reaction Ru(MeCp)2(g) + 12 O2(g) → Ru(s) + 12 CO2(g) + 7 H2(g) by RPBE//rev-vdW-DF2 (remark: this method missed its lab check, putting depositions too far uphill) => electronic energy of reaction -46.75 eV, free energy change of the reaction at 200 °C, 1 bar of each gas -50.79 eV, free energy change of the reaction at 300 °C, 1 bar of each gas -51.45 eV, free energy change of the reaction at 400 °C, 1 bar of each gas -52.13 eV
one Mo atom on free-standing monolayer h-BN with a four-atom hole (one N and its three neighbours) whose 6 rim atoms are replaced by O by rev-vdW-DF2 on r²SCAN+rVV10 geometries (remark: the same calculation in r2SCAN+rVV10 missed its lab check) => binding energy at the global-minimum site with respect to the free atom, positive if bound 0.35 eV, most favorable site energy, adatom on the perfect sheet as reference -0.10 eV
rupture of the Si–N linkage of Si(NHSiH3)(NH2)2–NH2 (a molecular model of silicon nitride) by HF and H3O⁺ acting together in water, explicit solvation by 3 extra waters, 1 molar etchant in preassociated form, associative channel by ωB97M-V/C-PCM//B3LYP-D4 (remark: this method missed its lab check; ωB97M-V's Si-N barriers are far below those from measured etch rates) => Gibbs energy of activation at 25 °C taken as the largest increase from the reactants or any preceding minimum 31.8 kJ/mol, base-10 logarithm of the per-bond Eyring rate in s⁻¹ at 25 °C and a pre-associated etchant concentration of 1 mol L⁻¹ 7.2
α-Ti (space group P63/mmc), substitutional Li impurity by DFT (PBEsol) (remark: this method missed its lab check) => formation energy change ΔE_form for a -1.5% hydrostatic change in cell volume -25 meV, formation energy change ΔE_form for a +1.5% hydrostatic change in cell volume 20 meV, E_f(ε) − E_f(0) for biaxial strain ε = -2% in the (001) plane -48 meV, E_f(ε) − E_f(0) for biaxial strain ε = +2% in the (001) plane 22 meV, change in defect formation energy at -1% strain under uniaxial stress along [100] -2 meV, change in defect formation energy at +1% strain under uniaxial stress along [100] 9 meV
hydroxylated (010) surface of β-Ga2O3 with terminal and bridging OH densities of 5.8 and 5.8 nm⁻², respectively, reaction O-H* + ZrCl4 → O-ZrCl3* + HCl (first ligand exchange), in-plane supercell area 1.37 nm² by RPBE//r²SCAN+rVV10 (remark: not checked against measurements; other bonds change too) => E(separated products) − E(separated reactants) -0.07 eV, energy of the adsorbed products relative to the separated reactants, before desorption 0.02 eV, E_des of the gaseous product -0.08 eV
interstitial C at the coincidence interface of C54 TiSi2(001) with two sheets of graphene, one solute atom per 0.59 nm², matched at 1:4 surface cells, rotated by 0.1°, graphene strained by -2.8% and -3.4%, with a the shortest axis and c the longest by RPBE+D4 (remark: the same calculation in r2SCAN missed its lab check; an idealized interface, with no sites tried inside the graphene) => ΔW_sep per solute atom (Rice-Wang), solute on the TiSi2 fracture surface, negative for embrittlement -0.23 eV
the aqueous cleavage of the Si-Si bond of SiH2(OH)-Si(GeH3)3 (a cluster model of SiGe) by OH⁻, 3 further explicit waters, etchant at 1 mol/L, associative path by r²SCAN-D4/SMD//B3LYP-D4 (remark: this method missed its lab check; the change with temperature is unreliable) => log10(k_Eyring/s⁻¹) per bond at 80 °C with 1 mol/L etchant 4.9
gas-phase dissociative ionization e⁻ + InMe2(CH2SiMe3) → InMe2⁺ + CH2SiMe3 + 2 e⁻ by r²SCAN-D4//ωB97X-D3(BJ) (remark: not checked against measurements) => thermochemical reaction threshold ΔE(0 K) 8.39 eV
amorphous In-Ga-Zn oxide (In:Ga:Zn = 2:1:1), Ga atom (bonded to 5 O; 3.32 Å from the defect) at interstitial H (charge -1; as H on metal; nearest metals Zn at 1.7 Å, Zn at 1.8 Å, In at 2.1 Å, In at 3.1 Å and In at 3.3 Å) by HSE06 on r²SCAN geometries (remark: such values missed their lab check; a learned potential made the glass; usually not the lowest form at this charge) => ⁷¹Ga quadrupolar coupling constant C_Q 11.1 MHz
a free-standing (001) film of 6 cation layers cut from anatase (I41/amd) TiO2, 2×2 cell, with 1 NH3 taken up on each face per 57 Å² cell by PBEsol on r²SCAN+rVV10 geometries (remark: not checked against measurements) => surface energy σ (mean of both faces, relative to the crystal and free NH3 at 0 K) 0.76 J m-2, average adsorption energy E_ads per NH3 molecule, referenced to the clean slab (negative if favourable) -1.205 eV
wurtzite-type GaN with antimony substituted on 25% of the cation sites, cell and ions relaxed to zero stress, single Ga36Sb12N48 SQS cell by DFT (PBEsol) (remark: not checked against measurements; the gap is narrow, which makes responses unsure) => clamped static relative permittivity perpendicular to the c axis 23.80, κ_33 (static, fixed strain) 21.13
Si-doped polar orthorhombic ZrO2 (Pca2₁) with Si on 6.25% of cation sites, in-plane lattice fixed to the polar phase's (001) plane at +3% biaxial strain, most stable orientation of this phase, one Zr30Si2O64 special quasirandom structure by DFT-LDA (remark: not checked against measurements; the best-oriented polar phase is strongly distorted) => ΔE relative to the m-phase film 70.5 meV per formula unit
hydroxylated m-ZrO2(-111) slab carrying 4.5 bridging OH per nm², reaction O-H* + HfCl4 → O-HfCl3* + HCl at a full inhibitor layer of butylphosphonic acid (bound by BuPO3H2 + OH* → PC4H10O3* + H2O; 4.5 per nm²), 1.33 nm² slab cell, gas phase at 10 Pa by transition-state theory on r²SCAN+rVV10 (remark: not checked against measurements; from a constrained structure, not a true saddle; the reference layer relaxed to a lower form; with estimated vibrations) => log10(A / s⁻¹) for the reaction from the adsorbed state at 250 °C 13.1, log10 of the surface reaction rate constant relative to the adsorbed state, k in s⁻¹, T = 250 °C -33.0
AlMe2(OiPr) adsorbed on β-Si3N4(0001) with 6.0 F and 6.0 NH per nm², molecular adsorption, coverage 0.67 nm⁻² by ωB97M-V//r²SCAN+rVV10 (remark: not checked against measurements; counts from the monomer, though the vapour can be largely dimers; at best metastable, as a reacted form is lower in r2SCAN+rVV10) => adsorption energy (negative if bound) -0.98 eV
pristine TiN(100), ordered monolayer of the phosphonic acid C2H7O3P (R-PO(OH)2 → RPO3H* + ½ H2, R = ethyl) by optB88-vdW on rev-vdW-DF2 geometries (remark: this kind of calculation missed its lab check) => grafting density giving the lowest per-molecule energy (of 3.2, 3.74 and 4.48) 3.20 molecules/nm²
Cu atom inserted into amorphous TiSi, atom relaxed after insertion at the largest voids, unweighted mean over sites by r2SCAN meta-GGA (remark: this method missed its lab check; a learned potential made the glass; other atoms move most in some hops; single hops understate the barrier to diffusion) => E_m of the easiest single hop 1.38 eV, solution energy at the saddle point of the lowest-barrier hop, relative to bulk Cu 1.37 eV
H at the coincidence interface of Ir(111) with two sheets of graphene, solute coverage of one atom per 0.83 nm², surface unit cells matched 13:16, relative rotation 13.9°, -0.5% and -0.5% strain on graphene by rev-vdW-DF2 (remark: not checked against measurements; an idealized interface, with no sites tried inside the graphene) => ΔE_seg for the lowest-energy segregation site, bulk Ir interstitial reference (negative = attractive) -1.38 eV
hydrogenated amorphous silicon carbon nitride (SiCN:H) with 39 at.% H (model composition Si36N22C28H54), reaction Si-CH3 + HCl → Si-Cl + CH4 of one molecule with one Si-CH3 bond, scission of one 1.87 Å bond chosen for its low-lying transition state, with 1 N and 3 C around the attacked silicon and 3 H and 1 Si around the leaving carbon, whose other bonds lie 111°, 111° and 112° from it by r²SCAN on r²SCAN+rVV10 geometries (remark: the same calculation in r2SCAN+rVV10 missed its lab check on reaction energies; the glass is a bond-switching model) => energy of reaction (referenced to the free gas and pristine glass, with the byproduct desorbed to the gas phase, negative when favorable) -1.33 eV
initially clean Cu(110) after adsorption of 5.6 F atoms per nm², removal of one surface atom as CuF(g), 0.72 nm² slab cell by rev-vdW-DF2//r²SCAN+rVV10 (remark: not checked against measurements; an upper bound) => ΔE_rem (minimum over sites found, any ligands supplied by the surface) 3.61 eV
ZB GaAs, interstitial Ir, net magnetization 2 μB (q = +1), 1 μB (q = 0), metastable geometry for q = +1 by HSE06 + one-dimensional multiphonon theory (remark: the spin is unsure; from an extrapolated curve; such values missed their lab check badly, and real capture can be far faster) => direct multiphonon hole capture cross-section at 300 K, charge state 0 7.6e-15 cm², direct multiphonon hole capture cross-section at 150 K, charge state 0 1.1e-14 cm², direct multiphonon hole capture cross-section at 450 K, charge state 0 5.7e-15 cm², hole capture coefficient C_p at 300 K by direct multiphonon capture, initial charge state 0 1.2e-07 cm³/s, E_a of the hole-capture cross-section σ_p(T) around 300 K (initial charge state q = 0) -0.02 eV
the fifth intermediate in the aqueous cleavage of the Si-N bond of Si(NH2)3-N(SiH3)2 (a cluster model of silicon nitride) by HF with acetic acid, 3 further explicit waters, etchant at 1 mol/L, its parts already together, associative path; at this point: adduct by B3LYP-D4/C-PCM => Si–N_LG distance (LG: leaving group) 2.007 Å
gas-phase dissociative ionization e⁻ + Ru(allyl)2(CO) → Ru(allyl)(CO)⁺ + allyl + 2 e⁻ by r²SCAN-D4//ωB97X-D3(BJ) (remark: not checked against measurements) => thermochemical reaction threshold ΔE(0 K) 9.84 eV
LiNbO3-type LiTaO3, Ga on the Ta site by r²SCAN with HSE06 band edges => zero-phonon energy for electron capture at a centre of charge +3 4.04 eV, Franck–Condon shift for electron capture at charge +3 1.67 eV, photoluminescence linewidth at 300 K for recombination of a conduction-band electron with the defect in charge state +3 0.88 eV
clean Mo(110), reaction MoO2Cl2 → MoO2Cl* + Cl* at a full inhibitor layer of ethanol (bound by EtOH → C2H5O* + ½ H2; 5.9 per nm²), in-plane cell area 1.54 nm² by r²SCAN+rVV10 (remark: not checked against measurements; the inhibitors move aside, over an unknown barrier; the top may be a constrained point on the way into the layer) => apparent barrier (transition state vs. separated reactants) -1.13 eV